DFT results

hexagonal La₅Ge₃ (lanthanum germanide) (P6₃/mcm), (101̄2)-oriented surface | DFT (PBEsol) | work function 2.96 eV
orthorhombic Tb₂Co₂Al intermetallic (Immm), (0 1 3)-oriented surface | DFT (r2SCAN) | work function 3.41 eV
hexagonal LaTaSi₃ (lanthanum tantalum silicide) (P6₃/mmc), (202̄1)-oriented surface | DFT (r2SCAN) | work function 3.76 eV
TiAl3-type Pd₃In, (1 1 2)-oriented surface | DFT (r2SCAN) | work function 4.76 eV
monoclinic Ag₃BiSe₄ (silver bismuth selenide) (C2/m), (2 0 1̄)-oriented surface | DFT (r2SCAN) | work function 5.39 eV
trigonal Sc₃As₂Se (P3̄m1), (011̄3)-oriented surface | r²SCAN+rVV10 | work function 3.68 eV
hexagonal BaPd₅ intermetallic (P6/mmm), (112̄0)-oriented surface | DFT (r2SCAN) | work function 3.81 eV
Zr5CuPb3 (P63/mcm), (11-20) surface | DFT (r2SCAN) | work function 4.13 eV
tetragonal BaMg₆Si₂ (barium magnesium silicide) (P4/mmm), (1 0 2)-oriented surface | DFT (r2SCAN) | work function 3.23 eV
A15 Nb₃Te, (1 1 0)-oriented surface | r²SCAN+rVV10 | work function 3.98 eV
tetragonal LaTh₄N₅ (lanthanum thorium nitride) (I4/m), (0 0 1)-oriented surface | r²SCAN+rVV10 | work function 2.52 eV
orthorhombic ScIrAl intermetallic (Pnma), (1 0 0)-oriented surface | DFT (r2SCAN) | work function 3.16 eV
hexagonal Sc₅Pb₃ intermetallic (P6₃/mcm), (0001)-oriented surface | DFT (r2SCAN) | work function 3.13 eV
orthorhombic Ni₅Pt intermetallic (Cmmm), (1 1 1)-oriented surface | DFT (r2SCAN) | work function 4.51 eV
tetragonal MgPd₅Sb (magnesium palladium antimonide) (P4/mmm), (1 1 1)-oriented surface | DFT (r2SCAN) | work function 4.63 eV
monoclinic Ru₂O₅ (ruthenium oxide) (C2/c), (3 1 0)-oriented surface | DFT (r2SCAN) | work function 6.65 eV